DFT results

MgNiGe₂O₆ [C2/c] | r2SCAN+U | maximum local moment m_max 1.71 μ_B | μ_0M_s 0.00 T | energy of the lowest non-ferromagnetic order relative to the ferromagnetic state -2 meV per magnetic atom
lutetium copper magnesium sulfide (LuCuMg₃S₅) [Cmcm] | r²SCAN | calculated bandgap 1.98 eV